First-principles data

The nitrogen vacancy (V_N) in tetragonal Ca2 N2 Zn1 in No. 139 (in the growth that favours it most) was studied in r2SCAN with HSE06 band edges (remark: further charges may be stable), where its formation energy with Fermi level in mid gap equals -0.03 eV. Within r2SCAN, a dilute Sn solute in hexagonal Dy1 Ga3 Ni2 in No. 191 (remark: it replaces Ga) is found to have a heat of solution at saturation of 0.36 eV and a change of volume of 8.3 Å³ per solute atom. Nickel at the aluminum position (Ni_Al) in tetragonal Ag1 Al1 Hg2 S4 in No. 121 was studied in HSE06, where its transition level above valence band (0/-1) equals 0.54 eV and its transition level below conduction band (0/-1) equals 1.03 eV. Within r2SCAN, the (010) surface of Ti3GeC in Cmcm (ending in half a plane of Ge over 2 Ti) is found to have an outer atoms move out from slab middle (Ge) of -0.18 Å. Sb on Sn's site in Ag2SnSeS2 in Cmc21 was studied in r2SCAN+rVV10 with HSE06 band edges, where its emission width at 300 K (hole capture at charge 0) equals 0.23 eV. Within r2SCAN+rVV10, a (011)-oriented surface of orthorhombic As1 Cd1 P1 Sn1 in No. 24 (top layer half a plane of As, then Cd) is found to have a mean surface energy of 0.79 J/m² and a mean tensile surface stress averaged over directions of 1.8 N/m. Zinc at the indium position (Zn_In) in tetragonal Ag1 In1 Mg2 Te4 in No. 121 (in the growth that favours it most) was studied in r2SCAN+rVV10 with HSE06 band edges, where its formation energy with Fermi level at valence band top (charge 0) equals 1.20 eV and its formation energy with Fermi level at valence band top (charge -1) equals 1.35 eV. A (100)-oriented surface of cubic Ba2 In1 O6 Ru1 in No. 225 (top layer O, then 2 Ba, from the bulk band edges) was studied in r2SCAN, where its electron affinity equals 2.05 eV.